Simulation summary

Q: What does DFT (LDA) give for Cl at the Se position (ClSe) (site 1 of 3) in a sheet of HfSSe (sublattice concentration 1/9)?
A: The unit-cell parameter a is 3.602 Å, the cell parameter along the b axis is 18.73 Å, the out-of-plane distance between the outermost atoms is 3.250 Å, the average of the 3 shortest interatomic distances from the doping site is 2.632 Å and the relative variation of the area per atom is -1.183 %.